Simulation summary

Compound  System  Method  Remark  Result
SiH<sub>2</sub>CH<sub>3</sub> on the Si-terminated TiSi<sub>2</sub>(111) slab (Strukturbericht C54, initial I adatom density 5.9 per nm²)  in-plane cell area 1.36 nm²  optB88-vdW//rev-vdW-DF2  the same calculation in rev-vdW-DF2 missed its lab check on clean surfaces; the surface itself rearranges; the layer has a lower arrangement that the search missed  formation energy (against CH4(g), SiH4(g) and H2(g)) 0.02 eV; change in adsorption energy from the clean surface (positive if weaker) 0.27 eV
atomic H adsorbed on Al-terminated Al3Ti(110) precovered with 11.4 C per nm²  1.4 nm² cell  optB88-vdW//rev-vdW-DF2  the same calculation in rev-vdW-DF2 missed its lab check on clean surfaces; the surface itself rearranges; may include a further rebuilding of the surface  formation energy (against H2(g)) -0.67 eV; change in adsorption energy from the clean surface (positive if weaker) -0.53 eV
O-site F dopant in a-InGaZnO<sub>4</sub> (270 K/ps quench)  O site originally coordinated by two Zn (1.87, 1.98 Å) and two In (2.08, 2.22 Å), Fermi level at the CBM, relative to ½F<sub>2</sub> and ½O<sub>2</sub>  DFT (r2SCAN)  a learned potential made the glass; not checked against measurements; one site in one model  formation energy (charge +1) -1.41 eV
CH<sub>2</sub>C(C)CH adsorbed on Al/Cu-terminated θ-CuAl<sub>2</sub>(101)  -  rev-vdW-DF2  this method missed its lab check  formation energy (against CH4(g) and H2(g)) 5.17 eV
HCOO on Ir(111) in the presence of preadsorbed EtCp (1.9 ligands/nm²)  in-plane cell area 1.61 nm²  optB88-vdW//rev-vdW-DF2  the same calculation in rev-vdW-DF2 missed its lab check on clean surfaces  formation energy (against H2O(g), CH4(g) and H2(g)) 1.04 eV
cyclo[CH(SiCl<sub>2</sub>)CHCHCHCH](ads) on Ti<sub>5</sub>Si<sub>3</sub>(0001), Si/Ti-terminated  -  RPBE//rev-vdW-DF2  the same calculation in rev-vdW-DF2 missed its lab check; the program warned about an electronic state; some starts fell apart, so it may be short-lived  formation energy (against HCl(g), SiH4(g), CH4(g) and H2(g)) 4.15 eV
V_As defect in the vicinity of the interface between HfO<sub>2</sub> and the Ga-terminated (001) surface of GaAs  4.7 Å into the GaAs from interface 1, the upper cation-terminated (001) face of GaAs against HfO2, at a site bonded to 4 Ga, Fermi level at the VBM of GaAs, against grey As  hybrid DFT (HSE06)  one site in one model; the defect moves or rebonds away from this site; not checked against measurements  formation energy (charge -3) 6.42 eV
Zn_Hf point defect close to the interface of amorphous HfO<sub>2</sub> on amorphous In<sub>3</sub>GaZn<sub>2</sub>O<sub>8</sub>  d = 5.4 Å from interface 1 (a-HfO<sub>2</sub> side), 6-coordinated by O, E<sub>F</sub> = E<sub>V</sub> of a-In<sub>3</sub>GaZn<sub>2</sub>O<sub>8</sub>, reservoirs hcp Zn and hcp Hf  DFT (r2SCAN)  one site in one model; not checked against measurements  formation energy (charge 0) 9.09 eV; formation energy (charge -1) 9.63 eV; formation energy (charge -2) 9.83 eV